r2SCAN meta-GGA gives Sb-doped ZnO (P63mc, 2.78% of Zn sites substituted, 1.2×10²¹ cm⁻³) (periodically repeated neutral impurity with 3m point symmetry, at the pure host's r2SCAN lattice constants, SOC not included) (remark: the same calculation in HSE06 missed its lab check; another form is close in energy, and other methods may prefer it) an electron optical mass parallel to c for the rigid-band host at equal carrier concentration of 0.457 m_0 and a conductivity effective mass perpendicular to c (pristine host, rigid-band model, same electron density) of 0.477 m_0.